Computed values

[Ge(C₂H₃O₂)₂(OH)₄]²⁻ dissolved in water (octahedral, singlet, ligand bound by 2 carboxyl O; ligand, in any protonation state: acetate) was studied in ωB97M-V/SMD//B3LYP-D4 with no outer waters, where its intrinsic atomic orbital charge on Ge equals 1.64 e, its mean intrinsic atomic orbital charge per acetate ligand equals -0.66 e, its mean intrinsic atomic orbital charge per hydroxide ligand equals -0.58 e and its intrinsic atomic orbital charge on the most positive H equals 0.381 e.
the reaction Sc(acac)3* → Sc(CH3C(O)CHC(CH2)O)(acac)2* + H* on Al/Sc-terminated Al3Sc(111) precovered with 10.3 Sc per nm² (2.03 nm² cell, acac: acetylacetonate) was studied in harmonic transition-state theory on RPBE//rev-vdW-DF2 (remark: the surface itself rearranges; may be too fast, as any rise to the separated fragments isn't counted), where its log10 of the reaction probability per collision from the gas (300 °C) equals 0.0.
CH₃C(CH₂)CH₃(ads) → CH₃C(CH₂)CH₂(ads) + H(ads) on Al-terminated NiAl(100) was studied in r2SCAN+rVV10//rev-vdW-DF2 (remark: the same calculation in rev-vdW-DF2 missed its lab check), where its activation barrier from the adsorbed reactant equals 1.10 eV and its energy of the transition state relative to the gas-phase reactant equals -0.58 eV.
Interstitial Ga at the 90° Shockley partial in Si in Fd-3m (Burgers vector 1/6⟨112⟩, line along ⟨110⟩, glide plane (111), core structure: glide set, with the double-period reconstruction, one defect per 15.4 Å of line) was studied in r2SCAN (remark: this method missed its lab check), where its binding energy to the dislocation (positive if they attract, Fermi level 0.07 eV above the valence band) equals 1.21 eV and its binding energy to the dislocation (positive if they attract, Fermi level 0.59 eV above the valence band) equals 1.21 eV.
Within LAK with a full core hole on r2SCAN geometries, an O atom (neighbours Ga at 1.86 Å (which has 5 O), Zn at 1.87 Å (4 O), Zn at 1.91 Å (4 O); 2.98 Å from the defect) at an O vacancy (charge +2; the missing O was bonded to 1 Ga and 3 Zn; nearest metals Zn at 1.7 Å, Ga at 2.3 Å, Ga at 2.6 Å, Zn at 2.8 Å and Zn at 2.8 Å) in amorphous In-Ga-Zn oxide (In:Ga:Zn = 1:3:6) (remark: such values missed their lab check; a learned potential made the glass; includes a lasting rearrangement of the glass) is found to have a shift of the onset of the O K-edge absorption (relative to the same atom without the defect) of -0.53 eV and a shift of the centroid of the O K-edge absorption (relative to the same atom without the defect) of 0.26 eV.
An In atom (with a share of the trapped electrons; neighbours O at 2.18, 2.20, 2.27 and 2.34 Å; nearest metal Zn at 2.80 Å; 4.44 Å from the defect) at interstitial H (charge -1; as a hydroxyl; nearest metals Zn at 2.3 Å, Zn at 2.3 Å, Zn at 2.5 Å, Zn at 2.6 Å and Zn at 2.8 Å) in amorphous indium gallium zinc oxide with an atomic ratio of In:Ga:Zn = 2:1:3 was studied in HSE06 ΔSCF on r2SCAN geometries (remark: not checked against measurements; a learned potential made the glass; metals trap two of the electrons, and in HSE06 such forms are almost never as stable as charge +1; includes a lasting rearrangement of the glass; without the cell's charged background, about 0.2 eV higher per unit of positive charge), where its core-level In 3d binding-energy shift (relative to its element's mean in the defect-free film) equals -0.15 eV.
Within rev-vdW-DF2, Ru(Me-amd)2(CO)2 adsorbed on Ru(10-15) precovered with 17.7 Si per nm² (1.69 nm² cell, Me-amd: N,N'-dimethylacetamidinate) (remark: the layer is metastable) is found to have a shortest bond from adsorbate Ru to surface Si of 2.47 Å, a shortest bond from adsorbate N to surface Si of 1.79 Å, a longest Ru-N bond length within the adsorbate of 2.20 Å, a longest C-N bond length within the adsorbate of 1.48 Å, a longest C-C bond length within the adsorbate of 1.51 Å and a longest Ru-C bond length within the adsorbate of 1.91 Å.
a stepped Pt(100) surface with a single Fe adatom at a close-packed step was studied in r2SCAN+rVV10 (remark: this method missed its lab check on barriers), where its hopping barrier on the upper terrace equals 1.279 eV, its hopping barrier along the step's foot equals 0.815 eV, its barrier for descending the step by a hop, from its upper edge equals 1.292 eV, its Ehrlich-Schwoebel barrier by a hop (descent saddle less terrace saddle) equals 0.209 eV, its barrier for descending the step by exchange, from its upper edge equals 0.736 eV and its Ehrlich-Schwoebel barrier by exchange (descent saddle less terrace saddle) equals -0.347 eV.
Within rev-vdW-DF2, parallel-stacked bilayer GaS in the AbbA BccB configuration (εxx = εyy = +4%, atomic planes listed from the bottom, A/B/C for anions and a/b/c for cations) (remark: not checked against measurements) is found to have a valence band maximum relative to the vacuum above of -5.984 eV and a conduction band minimum relative to the vacuum above of -4.812 eV.
Within HSE06 ΔSCF on r2SCAN+rVV10 geometries, a surface Ga atom (bonded to 5 O; 1.7 Å below the adsorbate-free surface's top heavy atom) beside reacted GaEt3 (split into C4H10Ga (on O) and C2H5 (on Ga)) on pristine (010) facet of β-phase Ga₂O₃ (θ = 0.73 nm⁻²) (remark: its lab check passed, but had no case like this; the surface is metastable, as it has a lower form; other products may be lower) is found to have a core-level Ga 2p3/2 binding-energy shift (relative to the substrate's own line) of 0.41 eV.
Within r2SCAN on HSE06 geometries, the Ta_Hf-Y_Hf complex in monoclinic HfO₂ (charge -1, spin 1/2, about C1 symmetry, nucleus: O with 1 Hf at 2.00 Å, 1 Ta at 2.02 Å and 1 Y at 2.28 Å, 2.02 Å from the atom with the most spin) (remark: in a test radical the isotropic part was over 25% off the all-electron value) is found to have an isotropic ¹⁷O hyperfine coupling a of 0.87 MHz and an axial ¹⁷O hyperfine coupling b (A∥ = a + 2b) of -3.26 MHz.
Within PBE0-D3(BJ)//ωB97X-D3(BJ), the gas-phase oxygen transfer Rh(hfac)(CO) + N2O → RhO(hfac)(CO) + N2 (hfac: hexafluoroacetylacetonate) (remark: the same calculation in ωB97M-V missed its lab check on transition metals' reaction enthalpies) is found to have a reaction enthalpy at 298 K of -115.6 kJ/mol.
Within r2SCAN, fluorine incorporated in place of oxygen in an amorphous oxide of In, Ga and Zn in the atomic ratio 5:1:3 (in place of an O atom that was bonded to two Zn (1.91, 1.98 Å) and two In (2.16, 2.23 Å)) (remark: a learned potential made the glass; not checked against measurements; one site in one model) is found to have a Fermi level, counted upwards from the conduction band minimum, at which the ion takes two electrons and parts into a neutral O vacancy and a distant ion (charge +1) of 0.75 eV.
The reaction B-C + CH3OH → B-OCH3 + H-C of one molecule with one B-C bond in amorphous Si₂₈B₂₄N₅₄C₈H₁₀ cell representing SiBCN with 8 at.% H (single site selected for low ETS, d(B–C) = 1.65 Å, attacked B bonded to 2 N + 1 C, leaving C to 3 B + 1 Si at θ = 103°, 113°, 117° from this bond) was studied in r2SCAN+rVV10 (remark: this method missed its lab check on reaction energies; the glass is a bond-switching model; this glass's gap and easiest reactions may be those of defects), where its free energy of reaction (each gas at 1 bar, 25 °C) equals -0.57 eV, its free energy of reaction (each gas at 1 bar, 400 °C) equals 0.11 eV and its free energy of reaction (each gas at 1 bar, 900 °C) equals 0.99 eV.
An isolated 1.07 nm thick (100) slab of Cu in Fm3̄m, #225 (thickness: 6 atomic layers, adsorbate: Cl (ordered, top side only), coverage: 7.8 atoms/nm²) was studied in RPBE on rescaled r2SCAN geometries, where its density of states at the Fermi level (per atom of the conductor) equals 0.284 states/(eV atom).
interstitial O near the orthorhombic Hf₀.₅Zr₀.₅O₂(100)/amorphous SiO₂ interface (1.6 Å into the orthorhombic Hf0.5Zr0.5O2 from interface 2, bonded to 2 Hf + 1 O + 1 Zr at charge +2, bonded to 1 Hf + 2 Zr at charge -2) was studied in HSE06 (remark: one site in one model; a metastable level; includes a wider rearrangement of the stack; the defect moves or rebonds away from this site; this method missed its lab check), where its transition level above valence band of orthorhombic Hf0.5Zr0.5O2 (0/-1) equals 2.86 eV, its transition level below conduction band of orthorhombic Hf0.5Zr0.5O2 (0/-1) equals 2.70 eV, its transition level above valence band of amorphous SiO2 (0/-1) equals 3.29 eV, its transition level below conduction band of amorphous SiO2 (0/-1) equals 4.18 eV, its transition level above valence band of orthorhombic Hf0.5Zr0.5O2 (-1/-2) equals 1.42 eV and its transition level below conduction band of orthorhombic Hf0.5Zr0.5O2 (-1/-2) equals 4.15 eV.
Within r2SCAN+rVV10, a 6-layer stack of BN in Ab Bc Ca Bc Ca Bc stacking (sites labeled bottom to top, uppercase for anions and lowercase for cations) is found to have a spacing between the facing atomic planes of layers 1 and 2 (from the bottom) of 3.277 Å, a spacing between the facing atomic planes of layers 2 and 3 (from the bottom) of 3.263 Å, a spacing between the facing atomic planes of layers 3 and 4 (from the bottom) of 3.258 Å, a spacing between the facing atomic planes of layers 4 and 5 (from the bottom) of 3.260 Å and a spacing between the facing atomic planes of layers 5 and 6 (from the bottom) of 3.276 Å.
Within PBEsol on HSE06 geometries, the Hf_Si-Hf_Si complex in alpha-quartz SiO₂ in P3₂21, #154 (charge +1, spin 1/2, about C1 symmetry, nucleus: Hf with 4 O at 1.90 to 2.08 Å, part of the defect, 2.08 Å from the atom with the most spin) (remark: the isotropic part lacks core polarization) is found to have an isotropic ¹⁷⁷Hf hyperfine coupling a of -20.5 MHz and an axial ¹⁷⁷Hf hyperfine coupling b (A∥ = a + 2b) of 4.24 MHz.
Al(N(CH3)2)I adsorbed on Al/Cu-terminated η2-CuAl(001) (axes b < c < a) was studied in optB88-vdW//rev-vdW-DF2 (remark: the same calculation in rev-vdW-DF2 missed its lab check), where its formation energy (against Al(s), CH4(g), NH3(g), HI(g) and H2(g)) equals -1.69 eV.
Within DD-PBE0 on r2SCAN geometries, an added Sc atom in hydrogenated amorphous silicon carbide with 42% H (SiC:H) (in charge state +3, EF = (E_VBM + E_CBM)/2, averaged over the most favourable site per cell) (remark: not checked against measurements; the glass is a bond-switching model; charge or spin leaves the guest in some cells; the glass settled further in some cells) is found to have a solution energy (against a free Sc atom) of 0.61 eV.
Si on Zr's site next to interstitial O in monoclinic ZrO2 in P21/c (charge +1, spin 1/2, about C1 symmetry, nucleus: O with 1 O at 1.32 Å, 1 Si at 1.85 Å and 1 Zr at 2.71 Å, part of the defect and with the most spin) was studied in DD-PBE0 on HSE06 geometries, where its isotropic ¹⁷O hyperfine coupling a equals -42.5 MHz, its axial ¹⁷O hyperfine coupling b (A∥ = a + 2b) equals -93.9 MHz and its net spin on the atom (in its Voronoi cell) equals 0.514 electrons.
Within r2SCAN on HSE06 geometries, the N_O-W_Hf complex in Hf1 O4 Zr1 in Pc, #7 (polar orthorhombic phase, Hf and Zr in alternate (001) planes, charge -1, spin 1, on the O site with 2 Hf and 2 Zr at a mean 2.19 Å, about C1 symmetry, nucleus: Zr with 6 O at 2.11 to 2.33 Å and 1 N at 2.18 Å, 3.35 Å from the atom with the most spin) (remark: hardly checked against measurements for such a metal; the isotropic part lacks core polarization; in a test radical the isotropic part was over 25% off the all-electron value) is found to have an axial ⁹¹Zr hyperfine coupling b (A∥ = a + 2b) of -0.64 MHz.
the protonolysis reaction SiCl₂(OH)₂(g) + H₂O(g) → SiCl(OH)₃(g) + HCl(g) was studied in transition-state theory with Eckart tunneling on PBE0-D3(BJ)//ωB97X-D3(BJ) (remark: the same calculation in ωB97M-V missed its lab check on rates; part of the path wasn't followed, so the barrier may be higher), where its log10 of the rate constant in cm³ molecule⁻¹ s⁻¹ (100 °C, high-pressure limit) equals -21.7, its log10 of the rate constant in cm³ molecule⁻¹ s⁻¹ (200 °C, high-pressure limit) equals -20.2, its log10 of the rate constant in cm³ molecule⁻¹ s⁻¹ (300 °C, high-pressure limit) equals -19.2 and its log10 of the rate constant in cm³ molecule⁻¹ s⁻¹ (400 °C, high-pressure limit) equals -18.4.
the aqueous GeH₂(SiH₃)-SiH₃ + F⁻ reaction (Ge–Si cleavage, SiGe cluster model) (with 1 more explicit water and 1 M etchant, direct path bypassing any adduct) was studied in ωB97M-V/SMD//B3LYP-D4 (remark: this method missed its lab check; with so few waters the separated reactants lie too high, so the etchant seems too reactive), where its electronic energy of the reactant complex relative to the separated reactants equals -10.0 kJ/mol, its electronic energy of the first transition state relative to the separated reactants (Ge-F forms, Ge-O forms and Ge-Si breaks) equals 91.1 kJ/mol, its electronic energy of the intermediate relative to the separated reactants (with the bond broken and a new group on the center) equals 83.9 kJ/mol, its electronic energy of the second transition state relative to the separated reactants (H transfer) equals 103.9 kJ/mol and its electronic energy of the product complex relative to the separated reactants equals -4.4 kJ/mol.
SiH₃Cl* → SiH₃* + Cl* on CoSi(100) (Co/Si-terminated) with 0.6 nm⁻² of preadsorbed 1,4-diisopropyl-1,4-diazabutadiene (1.56 nm² cell, iPr-dad: 1,4-diisopropyl-1,4-diazabutadiene) was studied in harmonic transition-state theory on rev-vdW-DF2 (remark: this method missed its lab check on clean surfaces' barriers; it may split as it lands), where its log10 of the forward rate constant in s⁻¹ (200 °C) equals 8.7, its log10 of the forward rate constant in s⁻¹ (300 °C) equals 9.4 and its log10 of the forward rate constant in s⁻¹ (400 °C) equals 9.9.
the reaction Co(tmeda)Cl2* → Co(CH3N(CH2)CH2CH2N(CH3)CH3)Cl2* + H* on Si-terminated CoSi2(111) precovered with 5.4 CH3 per nm² (1.49 nm² cell, tmeda: tetramethylethylenediamine) was studied in RPBE//rev-vdW-DF2 (remark: the surface itself rearranges; any barrier to entering the layer is left out), where its energy of the transition state relative to the gas-phase reactant equals 1.70 eV.
Within r2SCAN+rVV10 on r2SCAN geometries, the recoil ejection of Ge from the surface of bare rutile-type GeO₂(110) (PKA: Ge with 5 Ge–O bonds to the surface, depth from topmost atom: 1.48 Å, direction: outward normal, cell: 1.07 nm², temperature: 0 K) (remark: not checked against measurements) is found to have a frozen-atom removal energy (to take neutral Ge far away with every atom frozen) of 15.36 eV.
Within G0W0@ωB97X-D3(BJ)//ωB97X-D3(BJ), gaseous Ir(OMe) (name: methoxoiridium) (remark: not checked against measurements) is found to have a binding energy of occupied level 13 (counted from the highest, with levels of like energy grouped) of 15.4 eV, a binding energy of occupied level 14 (counted from the highest, with levels of like energy grouped) of 15.6 eV, a binding energy of occupied level 15 (counted from the highest, with levels of like energy grouped) of 16.0 eV, a binding energy of occupied level 16 (counted from the highest, with levels of like energy grouped) of 22.1 eV and a binding energy of occupied level 17 (counted from the highest, with levels of like energy grouped) of 30.5 eV.
A Ni_Ti center in anatase TiO₂ (charge -1, spin 1/2, about D2d symmetry, nucleus: Ti with 6 O at 1.93 to 2.03 Å, 2.99 Å from the atom with the most spin, mean of 4 alike) was studied in PBEsol on HSE06 geometries, where its net spin on the atom (in its Voronoi cell) equals 0.003 electrons.
An Ir_Sn center in O4 Sn1 Zn2 in P4₁22, #91 (atoms exchanged with reservoirs of the pure elements) was studied in rev-vdW-DF2 with HSE06 band edges (remark: not checked against measurements), where its formation energy with Fermi level in mid gap equals 2.95 eV and its most stable charge with Fermi level in mid gap equals 1 e.
Within PBEsol, intergranular diffusion of Cl along the Σ9 (221)[11̄0] symmetric tilt boundary in fcc Rh (remark: the same calculation in r2SCAN missed its lab check) is found to have an energy of the substitutional Cl above the most stable state of Cl there of 0.00 eV, an energy of the pair of substitutional Cl and a vacancy on Rh sites above the most stable state of Cl there of 0.60 eV and an energy of the Cl interstitial or interstitialcy above the most stable state of Cl there of 0.52 eV.
The reaction GeH4(g) + Cl* → GeH3* + HCl(g) (exchange with a surface group; the two bonds swap partners) at a surface Ge atom on Ge(111):Cl (in-plane supercell area 1.25 nm²) was studied in rev-vdW-DF2//r2SCAN+rVV10 (remark: not checked against measurements), where its adsorption energy before reaction (negative if bound) equals -0.13 eV and its reaction energy (from the separated reactants to the separated products) equals -0.03 eV.